First-principles data

Sc2YInO6 (Cm) by LDA => me* 0.56 m₀
trigonal ordered MoSe₁.₅Te₀.₅ (No. 156), (0001) biaxial strain, ε = +1.5% by PBE+D3(BJ) (remark: doubtful) => me* 0.71 m₀